compound & space group & case & theory & remark & result \\
\hline
YSnF7 & P21/c & Mg on Y's site, in the growth that favours it most & r²SCAN with HSE06 band edges & further charges may be stable & formation energy with Fermi level at valence band top (charge +1) 1.38 eV; formation energy with Fermi level at valence band top (charge 0) 1.34 eV; formation energy with Fermi level at valence band top (charge -1) 4.74 eV \\
WN2 & Fd-3m, No. 227 & H interstitial (H_i), in the growth that favours it most & r²SCAN with HSE06 band edges & - & formation energy with Fermi level at valence band top (charge +1) -0.89 eV; formation energy with Fermi level at valence band top (charge 0) 0.49 eV \\